DFT results

With PET-OMat-S (machine-learned potential), we obtain for the intermetallic CoNiCu (100) surface [Imm2] (3.7 Å thin film) a surface energy σ of 2.18 J/m2.
Calculations on the (001) surface of tetragonal WSi2 [I4/mmm] (15.6 Å film) with GGA-PBE (remark: doubtful: it includes the strain energy of another functional's geometry) yield a surface energy σ of 2.53 J/m2.
With GGA-PBE, we obtain for the L12 Pt₃Al (111) surface (4.5 Å thin film) (remark: doubtful: it includes the strain energy of another functional's geometry) a surface energy σ of 1.76 J/m2.
With r²SCAN, we obtain for the (010) surface of Pt2Mo-type VNi2 [Immm] (5.3 Å film) (remark: doubtful: it includes the strain energy of another functional's geometry) a surface energy σ of 3.03 J/m2.
With PET-OMat-S (machine-learned potential), we obtain for the Cd₃Se₂Te (11-20) surface [P3m1] (6.6 Å thin film) a surface energy σ of 0.24 J/m2.
Calculations on the (11-20) surface plane of indium gallium aluminum phosphide InGa₂Al₂P₅ [R3m] (5.9 Å thin film) with PET-OMat-S+D3(BJ) (machine-learned potential) yield a surface energy σ of 1.03 J/m2.
Calculations on the rock-salt hafnium nitride (001) surface [Fm-3m] (18.2 Å thin film) with r2SCAN+D3(BJ)-ATM yield a surface energy σ of 1.85 J/m2.
Calculations on the (100) surface of RuNi2Al3 [Cmmm] (6.1 Å film) with PET-OMat-S (machine-learned potential) yield a surface energy σ of 1.83 J/m2.
Calculations on the (101) surface plane of khatyrkite (Al₂Cu) (9.4 Å thin film) with vdW-DF-cx (remark: doubtful: it includes the strain energy of another functional's geometry) yield a surface energy σ of 1.56 J/m2.
With GGA-PBEsol, we obtain for the intermetallic ZrTa (010) surface [Cmmm] (7.2 Å thin film) a surface energy σ of 1.83 J/m2.
Calculations on the (010) surface plane of lithium silver palladium hydride LiAg₃Pd₂H₄ [Amm2] (9.2 Å thin film) with GGA-PBE yield a surface energy σ of 0.51 J/m2.
Calculations on the (110) surface of MoCoSi [F-43m] (5.9 Å film) with GGA-PBEsol (remark: doubtful: it includes the strain energy of another functional's geometry) yield a surface energy σ of 2.30 J/m2.
Calculations on the (11-20) surface of TiMoC [P3m1] (6.0 Å film) with LDA (remark: doubtful: it includes the strain energy of another functional's geometry) yield a surface energy σ of 3.54 J/m2.
Calculations on the zinc-blende gallium nitride (110) surface (11.1 Å thin film) with SevenNet-l3i5 (machine-learned potential) yield a surface energy σ of 1.66 J/m2.
Calculations on the MnP-type tungsten phosphide (100) surface (8.6 Å thin film) with GGA-PBE yield a surface energy σ of 2.22 J/m2.
Calculations on the (010) surface plane of palladium nickel germanide PdNiGe [Amm2] (16.6 Å thin film) with r²SCAN (remark: doubtful: it includes the strain energy of another functional's geometry) yield a surface energy σ of 1.71 J/m2.
Calculations on the (100) surface of FeNi6 [C2/m] (8.2 Å film) with GGA-PBE yield a surface energy σ of 2.17 J/m2.
With PET-OMat-S (machine-learned potential), we obtain for the (101) surface plane of Co₂B (dicobalt boride) [I4/mcm] (6.5 Å thin film) a surface energy σ of 2.67 J/m2.
With WC, we obtain for the intermetallic RuAl₂ (110) surface [I4/mmm] (13.3 Å thin film) (remark: doubtful: it includes the strain energy of another functional's geometry) a surface energy σ of 1.93 J/m2.
Calculations on the (110) surface of WMoSi4 [C2/m] (11.8 Å film) with PET-MAD-S 1.6 (machine-learned potential) yield a surface energy σ of 2.34 J/m2.
Calculations on the chalcopyrite zinc tin arsenide (110) surface (4.1 Å thin film) with GGA-PBEsol yield a surface energy σ of 0.55 J/m2.
Calculations on the (110) surface of chalcopyrite ZnSiP2 [I-42d] (17.2 Å film) with TPSS (remark: doubtful: it includes the strain energy of another functional's geometry) yield a surface energy σ of 0.80 J/m2.
Calculations on the (11-20) surface plane of lanthanum bismuth sulfide LaBiS₃ [P3m1] (9.2 Å thin film) with MACE-MPA-0 (machine-learned potential) yield a surface energy σ of 0.25 J/m2.
Calculations on the ordered AlP₀.₅As₀.₅ (11-20) surface [R3m] (5.9 Å thin film) with PBE+D4 yield a surface energy σ of 1.08 J/m2.
Calculations on the (100) surface of orthorhombic ZnSiN2 [Pna21] (7.9 Å film) with r²SCAN yield a surface energy σ of 2.12 J/m2.
Calculations on the (110) surface of ZrVMnOs [F-43m] (4.4 Å film) with GGA-PBE (remark: doubtful) yield a surface energy σ of 2.05 J/m2.
With PET-OMat-S+D3(BJ) (machine-learned potential), we obtain for the Ga₂Al₃P₂As₃ (100) surface [Imm2] (4.0 Å thin film) a surface energy σ of 0.81 J/m2.
Calculations on the intermetallic FePtNi₂ (110) surface [Pmmm] (8.4 Å thin film) with LDA (VWN) (remark: doubtful: it includes the strain energy of another functional's geometry) yield a surface energy σ of 2.28 J/m2.
Calculations on the ordered In₀.₅Ga₀.₅S (100) surface [Pmn2₁] (7.6 Å thin film) with GGA-PBE (remark: doubtful: it includes the strain energy of another functional's geometry) yield a surface energy σ of 0.35 J/m2.
Calculations on the (11-20) surface plane of ZnS (zinc sulfide) [R3m] (3.8 Å thin film) with GGA-PBE yield a surface energy σ of 0.30 J/m2.
With MACE-MPA-0 (machine-learned potential), we obtain for the Ti₂CO₂ (100) surface [I-4m2] (4.9 Å thin film) a surface energy σ of 1.27 J/m2.
With GGA-PBEsol, we obtain for the (010) surface plane of ZrGeO₄ (zirconium germanate) [Cmmm] (13.4 Å thin film) a surface energy σ of 1.09 J/m2.